Simulation summary

r2SCAN+rVV10 run on BeZnAsI in Pna21, (010) surface, against: water finished: semilocal ionization energy = 5.62 eV, χ (semilocal DFT) = 3.05 eV
r2SCAN+rVV10 run on Cs2MgBeAs2 (010) in Ibam, No. 72 finished: semilocal ionization energy = 1.31 eV, χ (semilocal DFT) = 0.11 eV
r2SCAN+rVV10 run on gallium(III) arsenate (010) in P2_1/c, No. 14 finished: semilocal ionization energy = 8.32 eV, χ (semilocal DFT) = 5.00 eV
DFT-r2SCAN run on Sr3Sc2O5Cl2 (001) in I4/mmm, No. 139 finished: semilocal ionization energy = 6.02 eV, χ (semilocal DFT) = 1.41 eV
r2SCAN+rVV10 run on lithium aluminum ditelluride (010) in Pna2_1, No. 33, against: water finished: semilocal ionization energy = 5.91 eV, χ (semilocal DFT) = 3.18 eV
r2SCAN+rVV10 run on MoTe3O12 (001) in P2_1, No. 4 finished: semilocal ionization energy = 9.66 eV, χ (semilocal DFT) = 7.43 eV
r2SCAN+rVV10 run on ZnNiO3 (0001) in R-3, No. 148 finished: semilocal ionization energy = 6.63 eV, χ (semilocal DFT) = 5.39 eV
r2SCAN+rVV10 run on PbGaF7 (100) in P2_1, No. 4 finished: semilocal ionization energy = 11.53 eV, χ (semilocal DFT) = 9.35 eV
r2SCAN+rVV10 run on Bi2O(SeO3)(SeO4) in P2_1/c, No. 14, (001)-oriented surface finished: semilocal ionization energy = 8.81 eV, χ (semilocal DFT) = 5.43 eV
r2SCAN+rVV10 run on Cd5Zn(SH)S5Cl in Pmn21, (010) surface finished: semilocal ionization energy = 7.18 eV, χ (semilocal DFT) = 5.36 eV
r2SCAN+rVV10 run on AlP in Pbam, (010) surface, against: water finished: semilocal ionization energy = 5.92 eV, χ (semilocal DFT) = 3.72 eV
r2SCAN+rVV10 run on ScGeH3CO3 (0001) in R-3, No. 148 finished: semilocal ionization energy = 6.22 eV, χ (semilocal DFT) = 1.88 eV